Computed values

Within r2SCAN meta-GGA, Mg3Zn3S2Te3Se (space group Cm) is found to have a direction-averaged optical dielectric constant of 5.601 and a mean long-wavelength refractive index of 2.367.
Within DFT (PBEsol), KIn2TaSe4 (space group I-42m) is found to have a direction-averaged optical dielectric constant of 8.155 and a mean long-wavelength refractive index of 2.856.
CdPbAgNaCl6 (space group R3, no. 146) was studied in r2SCAN meta-GGA, where its direction-averaged optical dielectric constant equals 3.522, its mean long-wavelength refractive index equals 1.877 and its refractive index difference ne − no equals -0.008.
RbLiGa2S4 (space group I-4) was studied in r2SCAN+D3(BJ), where its direction-averaged optical dielectric constant equals 4.461, its mean long-wavelength refractive index equals 2.112 and its refractive index difference ne − no equals -0.061.
Within r2SCAN meta-GGA, ZrLi2Se3 (space group C2/m, no. 12) is found to have a direction-averaged optical dielectric constant of 7.712 and a mean long-wavelength refractive index of 2.777.
ScKSe2 (space group R-3m, no. 166) was studied in DFT (PBEsol), where its direction-averaged optical dielectric constant equals 6.735 and its mean long-wavelength refractive index equals 2.595.
Within DFT (PBEsol), Al2Ga3In2P7 (space group R3m, no. 160) (remark: doubtful) is found to have a direction-averaged optical dielectric constant of 10.18, a direction-averaged lattice contribution to the thermal conductivity at 300 K of 23.18 W/m·K, a κ_lat ⊥ c at 300 K of 27.77 W/m·K, a c-axis lattice thermal conductivity at 300 K of 14.01 W/m·K, a directionally averaged lattice thermal conductivity at 300 K without isotope scattering of 23.54 W/m·K and a mean long-wavelength refractive index of 3.191.
ZnSr2O2Br2 (space group C2/m, no. 12) (under biaxial strain of -1% in the (100) plane) was studied in r2SCAN+D3(BJ)-ATM, where its direction-averaged optical dielectric constant equals 3.525 and its mean long-wavelength refractive index equals 1.878.